| Crystal | Space group | System | Method | Remark | Energy relative to the P3m1 order [meV/atom] |
|---|---|---|---|---|---|
| Pb5Se4Te | P-3m1 | - | HSE06 | doubtful: it includes the strain energy of another functional's geometry | -4.019 |
| Th2NAsO | Cm | - | HISS | doubtful: it includes the strain energy of another functional's geometry | 0.715 |
| HfZr3Pb2As2 | P-6m2 | - | HSE06 | doubtful: it includes the strain energy of another functional's geometry | -0.046 |
| Mg2SeTe | Pmc2_1 | Pm order with 67% unlike pairs | r²SCAN | doubtful: a label or description may not fit the structure that was computed | -13.49 |
| AgAuCu3In | P-3m1 | P-3m1 order with 100% unlike pairs | HISS | doubtful: it includes the strain energy of another functional's geometry | 5.826 |
| Zr3NbGa2C2 | P-3m1 | P-3m1 order with 0% unlike pairs | OFR2 | doubtful: it includes the strain energy of another functional's geometry | 9.542 |
| Ti3TaAl2N2 | P-6m2 | - | optB88-vdW | doubtful: it includes the strain energy of another functional's geometry | 4.435 |
| Ga2SbAs | Pmn2_1 | - | MS-PBEl | doubtful: it includes the strain energy of another functional's geometry | -8.994 |